Ba2TcH7 [Cm], +2.25% shear strain between [001] and [010] by B1WC -> calculated minimum direct band gap 2.876 eV, energy difference ΔE with respect to the unstrained lattice 0.203 meV/atom, σ_shear 0.198 GPa
LaFeF6 [Fm-3m], -0.8% biaxial strain in the (110) plane by HSE06 -> magnetic moment per atom 0.62 Bohr magnetons per atom
Y6Ge2Te3Se [C2] by r2SCAN -> mass density 5.773 g/cc, mean nearest-neighbor separation 2.922 angstrom, unit-cell parameter a 7.343 angstrom, b-axis lattice constant 12.91 angstrom, lattice parameter c 7.335 angstrom, β (conventional cell) 109.4 deg
In5P2As2Sb [Cm], +1.6% uniaxial strain along [100] by PET-OMAD-S (machine-learned potential) -> mean atomic volume 28.4 Å³ per atom
YNi3Cu2 [P6/mmm], +0.75% biaxial strain in the (0001) plane by WC -> DOS within ~0.2 eV of E_F 0.698 states/eV per atom, energy difference ΔE with respect to the unstrained lattice 0.983 meV/atom, avg. in-plane stress (+ = tension) 2.076 GPa
ScRhAu2 [P4/mmm] by r2SCAN -> lowest zone-center optical phonon frequency (negative if imaginary) 93.82 cm^-1
PbSi2CGe2 [P3m1] by r2SCAN -> lowest zone-center optical phonon frequency (negative if imaginary) 59.81 cm^-1
Mn2N [P6_3/mmc] by HISS -> incompressibility 280 GPa
Sc2TaPt3 [Immm] by r2SCAN -> lowest zone-center optical phonon frequency (negative if imaginary) 54.60 cm^-1
CrB-type ScSi [Cmcm], -2% uniaxial strain along [010] by HISS -> lowest zone-center optical phonon frequency (negative if imaginary) 203.8 cm^-1
TiV2Mo [F-43m] by rSCAN -> calculated E_g 0.00 eV
Sn5CdS6 [C2/m] by HSE06 -> calculated E_g 0.57 eV